Computed values

With r²SCAN, we obtain for a Si vacancy with added 2 H near the interface of SiO2 on Si(001) (model 3) (3.4 Å into the Si from interface 1) (remark: one site in one model; a nearby site is lower; a lower state of another sort isn't counted; includes a wider rearrangement of the stack; not checked against measurements) a binding energy (positive if bound) relative to 2 separate atoms of interstitial H 8.3 Å into the Si (Fermi level at the VBM of Si) of 3.47 eV and a binding energy (positive if bound) relative to 2 separate atoms of interstitial H 8.3 Å into the Si (Fermi level at mid-gap of Si) of 4.23 eV.